{"formula": "rhombohedral SrCa8Sb6", "sg": "R-3, #148", "case": "neutral Ar_{i} defect, 30-atom cell, chemical potentials of the pure elements", "xc": "MS-B86bl", "remark": "doubtful: it includes the strain energy of another functional's geometry", "formation energy E_f [eV]": 1.63}
{"formula": "cubic MgZrIrIn", "sg": "F-43m, #216", "xc": "PBEsol", "me* [m₀]": 1.07}
{"formula": "tetragonal Ba2Zn4In3Sn", "sg": "P-4m2, #115", "xc": "HSE06", "N(E) within ~0.4 eV of EF [states/eV per atom]": 0.356}
{"formula": "triclinic PtSi3As2", "sg": "P1, #1", "case": "Ge_{Si} defect (site 1 of 6), site fraction 1/18", "xc": "LDA", "remark": "doubtful: it includes the strain energy of another functional's geometry", "ΔE_sub [eV]": 0.25}